Relaxed structures from a DFT study of Mn on In's site at the P core of the perfect 60° dislocation in InP (F-43m)

They can include metastable forms and reference structures, such as a clean host or a free molecule. Learned potentials proposed many of the starting structures, and made any amorphous part.

The defect in the dipole's cell (In287MnP288, charge +1, net moment 3 μB), relaxed in r2SCAN:
576
Lattice="19.6787 -20.5315 -0.9592 23.5939 20.5315 0.4259 0 0 16.707" pbc="T T T"
P 25.751 -0.472 -0.33
In 19.041 -2.971 -0.05
P 23.924 -3.847 -0.047
In 26.337 -2.989 -0.044
P 11.461 -0.797 0.026
P 21.706 -7.255 0.134
P 29.087 -7.182 0.148
In 24.114 -6.409 0.101
P 16.692 -3.875 0.053
P 31.575 -3.561 0.1
P 21.54 -17.534 0.189
In 23.999 -16.672 0.168
P 24.146 -14.101 0.212
In 26.592 -13.274 0.213
P 26.645 -10.681 0.193
In 21.777 -9.817 0.203
In 29.073 -9.794 0.227
In 16.899 -6.421 0.217
In 31.516 -6.217 0.199
In 16.816 -16.678 0.259
P 16.953 -14.123 0.331
In 19.348 -13.239 0.257
P 19.376 -10.681 0.263
In 14.621 -9.858 0.394
P 14.543 -7.325 0.406
In 34.208 -2.887 0.406
P 12.241 -10.718 0.529
In 12.05 -3.235 0.479
In 9.8 -6.642 0.634
P 42.205 -0.464 0.555
In 37.491 0.438 0.605
P 35.015 -0.412 0.685
P 7.389 -7.346 0.754
P 9.753 -4.146 0.793
P 38.011 2.959 0.76
In 5.362 -2.934 0.914
In 33.451 4.059 0.935
In 35.859 7.296 0.884
In 1.406 0.457 1.046
P 33.442 6.565 0.996
P 6.131 -0.454 1.086
In 8.642 0.42 1.141
P 31.095 3.172 1.067
In 31.006 10.668 1.098
P 9.243 2.923 1.175
In 28.656 7.34 1.171
P 28.61 9.865 1.2
In 11.806 3.662 1.324
P 11.777 6.289 1.275
P 26.306 6.417 1.303
In 14.194 7.234 1.337
P 14.21 9.844 1.266
P 21.485 9.817 1.342
In 16.649 10.686 1.329
In 23.883 10.694 1.303
P 16.73 13.268 1.328
P 23.95 13.251 1.338
In 26.342 14.153 1.287
In 26.443 3.873 1.361
P 19.116 6.399 1.391
In 21.522 7.256 1.374
In 19.179 14.102 1.361
P 19.42 16.664 1.424
P 26.549 16.704 1.376
In 21.884 17.555 1.416
P 16.859 2.97 1.467
P 24.101 2.957 1.476
In 19.27 3.837 1.487
P 14.931 -0.531 1.568
P 22.146 -0.463 1.739
P 29.317 -0.418 1.728
In 17.287 0.427 1.666
In 24.515 0.425 1.723
In 22.654 -2.99 2.016
In 31.428 0.85 2.032
P 20.267 -3.847 2.058
P 27.672 -3.8 2.082
In 15.502 -3.014 2.132
In 30.117 -2.892 2.127
P 25.37 -7.246 2.201
In 20.482 -6.401 2.217
In 27.791 -6.377 2.22
P 17.951 -17.566 2.335
In 20.37 -16.661 2.283
P 20.529 -14.101 2.338
In 22.946 -13.237 2.301
P 22.99 -10.669 2.292
P 30.276 -10.708 2.329
In 25.413 -9.823 2.274
P 18.101 -7.271 2.307
P 32.73 -7.15 2.311
In 15.81 -13.238 2.432
In 18.188 -9.822 2.357
P 15.807 -10.697 2.473
In 13.362 -6.515 2.519
In 35.205 -6.38 2.453
P 13.233 -3.989 2.549
P 35.4 -3.803 2.5
In 11.043 -9.92 2.632
In 37.923 -2.986 2.555
In 41.058 0.432 2.646
P 11.006 -7.408 2.701
P 38.598 -0.483 2.68
In 34.064 0.679 2.817
In 6.272 -6.452 2.862
In 8.754 -3.181 2.92
In 36.958 3.917 2.863
P 6.36 -3.914 2.988
P 34.564 3.162 3.001
P 37.017 6.444 2.956
In 32.257 7.364 3.1
P 2.499 -0.432 3.155
In 4.972 0.464 3.172
P 5.497 2.996 3.228
In 29.916 4.037 3.167
P 29.866 6.546 3.246
P 32.214 9.878 3.169
P 9.532 -0.741 3.253
In 7.998 3.805 3.262
P 8.109 6.387 3.28
In 10.566 7.208 3.35
In 27.44 10.718 3.302
In 13.004 10.759 3.34
P 13.146 2.869 3.429
P 15.454 6.388 3.439
In 25.112 7.278 3.396
P 17.862 9.821 3.423
P 25.063 9.827 3.386
In 20.283 10.673 3.431
P 20.364 13.237 3.448
P 27.471 13.257 3.363
In 22.78 14.117 3.433
In 13.594 0.307 3.544
P 27.642 3.006 3.455
In 15.566 3.807 3.526
P 22.732 6.396 3.465
In 17.879 7.247 3.471
P 23.015 16.674 3.505
In 25.436 17.592 3.473
P 20.512 2.97 3.594
In 22.894 3.842 3.553
P 18.535 -0.45 3.799
P 25.746 -0.471 3.85
In 20.913 0.429 3.799
In 28.068 0.495 3.778
P 23.92 -3.848 4.132
In 19.049 -2.97 4.132
In 26.334 -2.989 4.134
P 16.704 -3.872 4.243
P 21.703 -7.255 4.314
P 29.088 -7.181 4.325
In 24.112 -6.411 4.28
P 31.577 -3.561 4.276
P 21.528 -17.531 4.37
In 16.822 -16.681 4.437
In 23.982 -16.656 4.359
P 24.141 -14.09 4.393
In 26.584 -13.252 4.403
In 19.351 -13.241 4.436
P 19.376 -10.681 4.444
P 26.643 -10.667 4.373
In 21.778 -9.819 4.382
In 29.076 -9.794 4.405
In 16.902 -6.417 4.398
In 31.517 -6.216 4.376
P 11.423 -0.657 4.38
P 16.955 -14.124 4.511
In 14.624 -9.859 4.577
P 14.551 -7.328 4.597
In 12.05 -3.103 4.641
In 34.214 -2.886 4.583
P 12.244 -10.72 4.701
P 42.165 -0.465 4.737
In 9.814 -6.631 4.808
In 37.506 0.435 4.781
P 7.402 -7.344 4.928
P 35.028 -0.413 4.861
P 38.015 2.959 4.938
P 9.792 -4.14 4.968
In 5.341 -2.934 5.09
In 33.451 4.059 5.111
In 35.859 7.295 5.058
In 1.344 0.467 5.242
P 31.095 3.172 5.242
P 33.442 6.565 5.171
P 6.052 -0.452 5.286
In 8.57 0.4 5.307
In 28.658 7.341 5.348
In 31.01 10.67 5.273
P 9.217 2.907 5.362
P 11.773 6.271 5.449
P 14.206 9.838 5.442
P 28.613 9.866 5.377
In 11.789 3.633 5.484
In 26.443 3.873 5.538
P 26.307 6.417 5.481
In 14.188 7.226 5.51
P 21.482 9.814 5.519
In 16.644 10.681 5.506
In 23.88 10.691 5.48
P 23.944 13.248 5.515
P 16.725 13.264 5.505
In 19.172 14.098 5.539
In 26.336 14.147 5.463
P 16.854 2.968 5.644
P 19.113 6.396 5.568
In 21.518 7.254 5.551
P 19.405 16.66 5.602
P 26.535 16.697 5.555
In 21.863 17.551 5.598
P 14.911 -0.535 5.731
P 24.1 2.957 5.655
In 19.264 3.833 5.663
In 17.26 0.421 5.844
P 22.141 -0.462 5.929
P 29.317 -0.419 5.903
In 24.512 0.425 5.906
P 20.264 -3.843 6.247
In 22.652 -2.989 6.198
In 31.432 0.847 6.196
P 27.672 -3.801 6.257
In 15.491 -3 6.312
In 30.117 -2.893 6.303
P 25.37 -7.248 6.38
In 20.479 -6.398 6.398
In 27.792 -6.378 6.396
P 17.951 -17.569 6.517
In 20.37 -16.663 6.472
P 20.53 -14.103 6.519
In 22.948 -13.238 6.49
P 22.991 -10.67 6.472
P 30.276 -10.715 6.506
In 18.185 -9.816 6.537
In 25.414 -9.825 6.461
P 18.096 -7.263 6.494
P 32.73 -7.154 6.488
In 15.809 -13.233 6.611
In 35.204 -6.382 6.632
P 15.804 -10.692 6.659
In 13.353 -6.487 6.692
P 13.213 -3.964 6.707
P 35.399 -3.804 6.681
In 37.921 -2.988 6.74
In 11.046 -9.929 6.805
In 41.056 0.43 6.845
P 11.012 -7.421 6.87
P 38.597 -0.485 6.866
In 6.272 -6.459 7.033
In 34.066 0.679 6.987
In 36.958 3.919 7.039
In 8.751 -3.183 7.076
P 37.017 6.447 7.133
P 6.359 -3.923 7.15
P 34.564 3.163 7.177
P 2.443 -0.43 7.34
In 4.893 0.472 7.35
In 29.917 4.035 7.343
In 32.257 7.362 7.275
P 32.215 9.874 7.344
P 9.509 -0.74 7.423
P 5.48 2.994 7.41
In 7.982 3.812 7.442
P 29.867 6.543 7.422
P 8.104 6.391 7.459
In 10.566 7.199 7.524
In 27.438 10.715 7.478
In 13.002 10.755 7.517
P 27.47 13.253 7.537
P 13.131 2.857 7.595
P 27.642 3.006 7.631
P 15.447 6.381 7.615
P 22.729 6.392 7.641
In 17.872 7.241 7.647
In 25.109 7.275 7.573
P 17.858 9.815 7.6
P 25.06 9.824 7.561
In 20.279 10.669 7.608
P 20.358 13.234 7.625
In 22.773 14.113 7.61
In 25.417 17.588 7.65
In 13.539 0.285 7.695
In 15.548 3.8 7.697
In 22.889 3.838 7.731
P 23.001 16.67 7.682
P 20.506 2.967 7.771
P 25.75 -0.472 8.026
P 18.5 -0.448 7.989
In 20.887 0.425 7.983
In 28.072 0.496 7.954
P 23.923 -3.847 8.309
In 19.029 -2.967 8.315
In 26.337 -2.989 8.311
P 16.677 -3.856 8.437
P 21.705 -7.255 8.49
P 29.088 -7.186 8.501
In 24.113 -6.409 8.457
P 31.576 -3.563 8.453
P 21.532 -17.533 8.558
In 16.819 -16.682 8.615
In 23.99 -16.67 8.558
P 24.145 -14.1 8.579
In 26.592 -13.276 8.601
In 19.35 -13.24 8.613
P 19.377 -10.68 8.619
P 26.645 -10.683 8.557
In 21.778 -9.817 8.559
In 29.074 -9.799 8.582
In 16.889 -6.402 8.581
In 31.516 -6.219 8.553
P 11.376 -0.635 8.598
P 16.955 -14.126 8.686
In 14.615 -9.837 8.757
P 14.531 -7.3 8.782
In 12.044 -3.079 8.804
In 34.21 -2.887 8.761
P 12.241 -10.714 8.883
P 42.179 -0.465 8.933
In 9.814 -6.656 8.972
P 35.019 -0.412 9.038
In 37.495 0.436 8.96
P 7.399 -7.353 9.101
P 9.803 -4.167 9.11
P 38.012 2.959 9.114
In 5.332 -2.949 9.245
In 35.86 7.299 9.236
In 33.453 4.061 9.287
P 33.443 6.567 9.348
P 5.992 -0.456 9.443
In 8.456 0.435 9.398
P 31.096 3.174 9.419
In 31.008 10.662 9.448
In 1.368 0.463 9.463
P 9.196 2.904 9.54
In 28.656 7.337 9.523
In 11.771 3.617 9.644
P 11.767 6.261 9.627
P 14.205 9.833 9.62
P 28.611 9.861 9.552
In 26.332 14.145 9.636
In 26.442 3.871 9.714
P 19.108 6.389 9.744
P 26.305 6.414 9.657
In 14.181 7.22 9.685
In 21.514 7.249 9.726
P 21.479 9.81 9.695
In 16.643 10.678 9.683
In 23.876 10.688 9.655
P 23.94 13.245 9.689
P 16.726 13.262 9.683
In 19.174 14.097 9.719
P 26.524 16.695 9.726
P 16.839 2.964 9.82
P 24.099 2.955 9.83
In 19.253 3.825 9.84
P 19.411 16.66 9.785
In 21.872 17.551 9.788
P 14.816 -0.518 9.962
In 17.201 0.414 10.033
P 22.142 -0.464 10.099
P 29.319 -0.419 10.08
In 24.512 0.423 10.079
P 20.264 -3.846 10.417
P 27.674 -3.801 10.434
In 22.651 -2.99 10.373
In 31.43 0.85 10.38
In 15.462 -2.976 10.509
In 30.118 -2.893 10.48
P 22.991 -10.668 10.647
In 25.414 -9.822 10.634
P 25.371 -7.246 10.555
In 20.481 -6.4 10.572
In 27.793 -6.379 10.572
P 17.947 -17.567 10.695
In 20.366 -16.66 10.651
P 20.528 -14.1 10.695
In 22.946 -13.235 10.665
P 30.276 -10.718 10.682
In 18.186 -9.817 10.711
P 18.097 -7.265 10.663
P 32.729 -7.154 10.665
In 15.808 -13.236 10.783
P 15.806 -10.695 10.824
In 35.203 -6.382 10.808
In 13.329 -6.456 10.88
P 13.169 -3.918 10.91
P 35.398 -3.804 10.857
In 37.92 -2.988 10.917
In 11.044 -9.92 10.987
P 38.59 -0.483 11.043
In 41.047 0.432 11.024
P 10.997 -7.409 11.059
In 6.256 -6.486 11.204
In 8.717 -3.296 11.211
In 34.064 0.68 11.167
In 36.957 3.92 11.216
P 6.318 -3.954 11.313
P 37.016 6.447 11.309
P 34.563 3.163 11.354
P 9.373 -0.818 11.476
P 2.523 -0.433 11.543
In 29.917 4.037 11.52
In 32.257 7.364 11.453
P 32.213 9.878 11.523
In 5.022 0.442 11.609
P 5.505 2.982 11.602
P 29.867 6.545 11.599
In 8.029 3.741 11.691
P 8.116 6.344 11.651
In 10.561 7.194 11.703
In 25.106 7.27 11.749
P 25.055 9.819 11.737
In 27.432 10.704 11.653
In 13.002 10.754 11.693
P 27.456 13.239 11.71
P 13.107 2.907 11.797
P 27.643 3.006 11.808
P 15.447 6.384 11.792
P 22.726 6.389 11.817
In 17.874 7.242 11.823
P 17.86 9.816 11.777
In 20.282 10.67 11.785
P 20.365 13.235 11.803
In 22.782 14.116 11.79
In 25.449 17.595 11.843
P 20.504 2.965 11.946
In 15.552 3.805 11.878
In 22.887 3.836 11.906
P 23.025 16.672 11.865
In 13.495 0.375 11.963
P 18.507 -0.456 12.145
In 28.071 0.496 12.129
P 25.751 -0.472 12.2
In 20.892 0.424 12.151
P 23.924 -3.848 12.483
In 19.035 -2.972 12.486
In 26.337 -2.99 12.486
In 24.114 -6.41 12.632
P 16.684 -3.866 12.598
P 31.576 -3.562 12.63
P 21.531 -17.533 12.731
In 23.988 -16.662 12.722
P 26.645 -10.677 12.728
In 21.778 -9.817 12.734
P 21.706 -7.255 12.665
P 29.088 -7.184 12.677
In 31.516 -6.218 12.729
P 11.146 -0.655 12.658
In 16.816 -16.679 12.792
P 24.146 -14.094 12.751
In 26.594 -13.266 12.761
In 19.348 -13.239 12.788
P 19.377 -10.68 12.793
In 29.075 -9.797 12.756
In 16.895 -6.413 12.751
P 16.953 -14.124 12.861
In 14.618 -9.855 12.922
P 14.54 -7.32 12.931
In 34.21 -2.887 12.938
In 11.955 -3.117 13.021
P 12.24 -10.717 13.059
P 42.182 -0.463 13.105
In 37.493 0.438 13.138
In 9.799 -6.655 13.167
P 35.018 -0.412 13.216
P 7.386 -7.353 13.283
P 9.717 -4.16 13.325
P 38.01 2.96 13.292
In 5.415 -2.879 13.425
In 35.858 7.297 13.413
In 33.451 4.06 13.464
P 33.441 6.566 13.525
P 6.389 -0.468 13.584
Mn 8.937 0.19 13.57
In 1.372 0.459 13.624
P 31.094 3.174 13.596
In 31.004 10.662 13.628
P 9.267 2.703 13.716
In 28.656 7.336 13.701
P 28.608 9.86 13.73
In 11.716 3.652 13.842
P 11.776 6.283 13.809
P 26.305 6.414 13.833
P 14.209 9.84 13.796
In 23.884 10.696 13.833
In 26.354 14.162 13.814
In 26.443 3.871 13.891
P 19.111 6.392 13.921
In 14.19 7.229 13.865
In 21.517 7.253 13.903
P 21.485 9.815 13.872
In 16.647 10.684 13.86
P 16.729 13.266 13.859
P 23.959 13.254 13.867
In 19.177 14.1 13.894
P 26.596 16.712 13.901
P 16.845 2.963 13.996
P 24.1 2.955 14.006
In 19.26 3.827 14.016
P 19.415 16.662 13.959
In 21.876 17.552 13.96
P 14.84 -0.527 14.106
In 17.229 0.412 14.185
P 22.147 -0.465 14.268
P 29.317 -0.419 14.256
In 24.516 0.424 14.253
In 22.654 -2.991 14.546
P 20.268 -3.848 14.589
P 27.674 -3.801 14.61
In 31.428 0.849 14.554
P 25.371 -7.246 14.731
In 20.483 -6.401 14.747
In 27.793 -6.378 14.748
In 15.471 -3.002 14.665
In 30.117 -2.893 14.656
In 20.366 -16.657 14.821
In 22.945 -13.234 14.837
P 22.991 -10.667 14.823
In 25.414 -9.822 14.808
P 18.101 -7.271 14.835
P 32.73 -7.151 14.842
P 17.947 -17.566 14.87
P 20.527 -14.098 14.87
P 30.276 -10.709 14.86
In 18.187 -9.821 14.886
In 15.807 -13.236 14.96
P 15.805 -10.695 14.999
In 13.348 -6.515 15.033
In 35.205 -6.38 14.984
P 13.196 -3.984 15.04
P 35.399 -3.802 15.033
In 37.921 -2.987 15.091
In 11.041 -9.927 15.165
P 10.998 -7.416 15.237
P 38.591 -0.482 15.219
In 41.049 0.433 15.196
In 34.061 0.681 15.344
In 6.27 -6.451 15.389
In 8.737 -3.163 15.446
In 36.955 3.92 15.393
P 6.351 -3.913 15.51
P 34.562 3.163 15.531
P 37.015 6.447 15.486
In 5.108 0.434 15.626
In 32.256 7.362 15.631
P 9.59 -0.709 15.705
P 2.582 -0.436 15.669
P 5.522 2.983 15.749
In 8.04 3.748 15.726
In 29.917 4.035 15.698
P 32.21 9.874 15.701
P 8.12 6.349 15.802
P 29.866 6.544 15.776
In 27.438 10.717 15.831
In 10.561 7.207 15.875
In 25.11 7.276 15.926
P 25.062 9.826 15.915
In 13.004 10.758 15.869
P 27.471 13.256 15.893
P 13.134 2.909 15.958
P 27.642 3.006 15.985
P 15.456 6.395 15.97
P 22.73 6.394 15.994
In 17.883 7.25 16.001
P 17.865 9.823 15.953
In 20.286 10.675 15.961
P 20.37 13.24 15.978
In 22.788 14.12 15.962
P 23.039 16.676 16.032
In 25.467 17.599 15.99
P 20.509 2.968 16.123
In 15.569 3.82 16.057
In 22.892 3.84 16.082
In 13.655 0.398 16.154
P 18.519 -0.453 16.31
In 20.903 0.426 16.32
In 28.072 0.496 16.307
